DFT results

At the HSE level, Rh$_5$CuAl$_4$ (110) [P4/mmm] (film 6.3 angstroms in thickness) shows a density of states within about 0.2 eV of the Fermi level of 0.397 states/eV per atom. According to HSE, SrNi$_2$P$_2$ (100) [I4/mmm] (film 3.9 angstroms in thickness) has an ionization energy of 4.95 eV. According to HSE, MgPt$_3$ (111) [Pm$\bar{3}$m] (film 6.8 angstroms in thickness) (remark: doubtful: it includes the strain energy of another functional's geometry) has a surface energy of 1.68 J/m2. At the TM level, $\mathrm{V_{Hf}}^{×}$ (site 1 of 2) in Hf$_4$TiS$_{10}$ [P$\bar{3}$m1] (45-atom simulation cell, with respect to the elemental phases) (remark: doubtful: it includes the strain energy of another functional's geometry) shows a defect formation energy of 7.24 eV.